{"formula": "NbPd6Cu", "sg": "#38", "xc": "PET-OMat-S (machine-learned potential)", "average volume per atom [A^3/atom]": 15.2}
{"formula": "VCo", "sg": "#221", "case": "uniaxially strained by -1.5% along [111]", "xc": "GGA-PBEsol", "average volume per atom [A^3/atom]": 11.6}
{"formula": "ordered Hg0.75Zn0.25Se", "sg": "#38", "xc": "PBEsol+U", "average volume per atom [A^3/atom]": 27.2}
{"formula": "Ag2PdSn", "sg": "P21/m", "xc": "r²SCAN", "average volume per atom [A^3/atom]": 17.8}